formula & space group & theory & LuHOSe–ScHOSe mixing energy (P21/m endmembers as reference) [meV atom⁻¹] \\
\hline
LuSc3H4O4Se4 & Cm & HSE06 hybrid DFT & 4.226 \\
Lu3ScH4O4Se4 & Cm & r2SCAN meta-GGA & 3.485 \\